We ran CCSD(T)//ωB97X-D3(BJ) on the dissociation of gas-phase CH₂FCH₂F on electron capture into neutral H and a loose fragment complex of overall formula CH₂FCHF⁻ (parent molecule: 1,2-difluoroethane) (remark: not checked against measurements) and found that its thermochemical threshold E_th(0 K) is 2.03 eV.